Simulation summary

Ru4IrCo5 (P3m1)
functional: MACE-MPA-0 (machine-learned potential)
formation energy: 0.09 eV/atom

Co4Ga3Sn (R-3m), neutral Co-on-Ga antisite (8-fold site), 32-atom cell
functional: r2SCAN+rVV10
density of states within about 0.4 eV of the Fermi level: 0.429 states/eV per atom
spin polarisation near the Fermi level: -8.06 %
net spin moment of the cell: 14.64 μB
largest spin moment on one atom: 2.240 μB

CuPd8Si2 (Immm)
functional: PET-MAD-S 1.6 (machine-learned potential)
shear modulus (Hill average): 51.48 GPa
Young's modulus (Hill average): 139.9 GPa
Poisson's ratio (Hill average): 0.359
longitudinal speed of sound in a polycrystal: 4.786 km/s
transverse speed of sound in a polycrystal: 2.247 km/s
elastic Debye temperature: 309.7 K

Au5Cu3 (Amm2)
functional: PET-MAD-S 1.6 (machine-learned potential)
bulk modulus: 132 GPa

CuAu(11-20) slab (R-3m), 12.7 Å thick layer
functional: MACE-MPA-0 (machine-learned potential)
surface energy: 0.99 J/m2

HfAg2Cl6 (P-31m)
functional: HSE06+D3
calculated band gap: 4.06 eV

ordered InP0.875Sb0.125 (R3m), neutral antisite Sb on the In sublattice (site 7 of 8), 48-atom supercell, referenced to the pure elements
functional: OFR2
remark: doubtful: it includes the strain energy of another functional's geometry
formation energy: 1.53 eV

tungsten diphosphide (C2/m), neutral vacancy on the P sublattice (6-fold site), 36-atom host supercell, W-rich regime
functional: r2SCAN
formation energy: 1.71 eV